Crystal & Space group & Method & Result \\
\hline
LiMnTiO4 & C2/c & PBE & calculated minimum direct band gap 0.64 eV \\
LuMnZrF9 & P3m1 & r2SCAN & calculated minimum direct band gap 3.27 eV \\
KFeF5 & C2/c & r2SCAN+U & calculated minimum direct band gap 1.68 eV \\
TlLuF6 & P-6 & HSE06 & calculated minimum direct band gap 5.12 eV \\
KB2H7 & P212121 & r2SCAN & calculated minimum direct band gap 7.22 eV \\
TlSr2I5 & I4/mcm & PBE & calculated minimum direct band gap 2.87 eV \\
Li7N2F & R3m & HSE06 & calculated minimum direct band gap 1.61 eV; density 1.63 g/cm^3; ΔE vs. competing phases 101 meV atom⁻¹ \\
Fe2GeO5 & I41/amd & r2SCAN+U & calculated minimum direct band gap 1.78 eV \\
Li2MgS2 & P-4m2 & HSE06 & calculated minimum direct band gap 4.36 eV; density 1.87 g/cm^3; ΔE vs. competing phases 70 meV atom⁻¹ \\
Cs4PdAu2 & I-42d & PBE & calculated minimum direct band gap 0.81 eV \\
NaReO(PO4) & C2/c & r2SCAN & calculated minimum direct band gap 1.06 eV \\
Ni3O4 & Cmmm & r2SCAN+U+rVV10 & calculated minimum direct band gap 1.38 eV \\
ordered Hg0.5Cd0.5F2 & I41/amd & HSE06 & calculated minimum direct band gap 3.63 eV; density 7.80 g/cm^3 \\
ScAl3C2O2 & P3m1 & HSE06 & calculated minimum direct band gap 2.36 eV \\
PbBiVO5 & C2/m & HSE06 & calculated minimum direct band gap 3.92 eV \\
Lu4Ag4O9 & Pm & r2SCAN & calculated minimum direct band gap 0.64 eV \\